Simulation summary

* Mg2SnS3O (space group Cm), +1.8% shear deformation between [001] and [010]: r2SCAN lowest optical phonon frequency at Γ (imaginary shown as negative) 85.32 cm-1
* InSb2Te (space group P-1), -1.5% biaxial strain in the (010) plane: PBEsol a-axis lattice constant 4.225 angstrom, unit-cell parameter b 6.859 angstrom, lattice parameter c 8.870 angstrom, density ρ 7.018 g/cm3, mean nearest-neighbour (NN) spacing 2.929 angstrom, shortest Sb–X distance (X in the first shell) 2.911 angstrom